Formula  Symmetry  Case  Functional  Energy relative to the unstrained cell [meV/atom]  Mean in-plane stress, positive in tension [GPa]
KCuCl2  R-3m  (0001) plane strained biaxially by +2%  DFT-LDA  0.791  0.199
In3Ga2P2Sb3  C2  +0.8% biaxial strain in the (010) plane  DFT (PBEsol)  0.879  0.618